DFT results

Within transition-state theory on r2SCAN+rVV10, tetrakis(dimethylamido)hafnium adsorbed on a full inhibitor layer of aniline (bound by aniline + OH* → C6H6N* + H2O; 4.6 per nm²), less one molecule per cell, on hydroxylated monoclinic HfO2(-111), with 2.3 terminal OH and 2.3 bridging OH per nm² (1.31 nm² cell) (remark: not checked against measurements; with estimated vibrations) is found to have a Arrhenius activation energy of molecular desorption (250 °C) of 0.64 eV, a log10 of the prefactor of molecular desorption in s⁻¹ (250 °C) of 19.1, a log10 of the rate constant of molecular desorption in s⁻¹ (150 °C) of 11.5 and a log10 of the rate constant of molecular desorption in s⁻¹ (250 °C) of 13.0.
Within transition-state theory on r2SCAN+rVV10, the reaction Ru(tmm)(CO)3 → Ru(tmm)(CO)2* + CO* (Ru(tmm)(CO)3 = tricarbonyl(trimethylenemethane)ruthenium) at a full inhibitor layer of methanesulfonic acid (bound by MeSO3H → CH3SO3* + ½ H2; 5.6 per nm²) on bare TiN(100) (1.78 nm² cell, gas at 10 Pa) (remark: not checked against measurements; a surface atom is drawn up, over an unknown barrier; from a constrained structure, not a true saddle; its electronic state is in doubt; the final products' energy is unknown; with estimated vibrations) is found to have a log10 of the net rate per site in s⁻¹, ignoring competing reactions (150 °C) of -69.0, a log10 of the net rate per site in s⁻¹, ignoring competing reactions (250 °C) of -56.3 and a log10 of the net rate per site in s⁻¹, ignoring competing reactions (350 °C) of -47.6.